GGA-PBE gives TiMo2 [P-3m1] an average DOS within approximately ±0.2 eV of the Fermi level of 1.084 states/eV per atom. GGA-PBEsol gives GaAlNP [No. 156] a cell parameter a of 3.459 Å, a c-axis length of 5.801 Å, a density ρ of 3.914 g/cm3 and an average nearest-neighbor distance of 2.058 Å.